Computed values

| compound | space group | system | theory | remark | result |
|---|---|---|---|---|---|
| Pb$_{4}$SrTe$_{5}$ | R$\bar{3}$m | - | r2SCAN | - | hole conductivity effective mass (directional harmonic mean) 0.193 mₑ |
| SrSiCl6 | Fm-3m | on the lattice of BaSiCl6 | TASK | doubtful | hole conductivity effective mass (directional harmonic mean) 3.149 mₑ |
| Mg2HfGeO6 | R3 | +3.6% uniaxial strain along [0001] | WC | - | hole conductivity effective mass (directional harmonic mean) 1.498 mₑ |
| C$_{6}$H$_{2}$B$_{2}$Cl$_{2}$Se$_{4}$ | P$\bar{1}$ | at 2 GPa | HSE06+D3 | doubtful | hole conductivity effective mass (directional harmonic mean) 2.025 mₑ |
| CsMg$_{4}$SbAs$_{2}$ | P4/mmm | - | r2SCAN | - | hole conductivity effective mass (directional harmonic mean) 1.263 mₑ; VRH shear modulus G 16.99 GPa; Young's modulus (Voigt–Reuss–Hill average) 42.19 GPa; elastic modulus C$_{11}$ 75.32 GPa; elastic modulus C$_{12}$ 11.47 GPa |
| Rb$_{2}$Al$_{2}$As$_{2}$O | C2/m | - | LAK | doubtful | hole conductivity effective mass (directional harmonic mean) 0.521 mₑ |
| SrS3 | Aea2 | +1.2% biaxial strain in the (001) plane | LDA | - | hole conductivity effective mass (directional harmonic mean) 0.595 mₑ; strain energy 1.649 meV per atom; average in-plane stress (tensile positive) 0.949 GPa |
| scandium tantalate | P1 | - | PBEsol | - | hole conductivity effective mass (directional harmonic mean) 2.342 mₑ; energy relative to the ordered P2/c structure 38.54 meV per atom |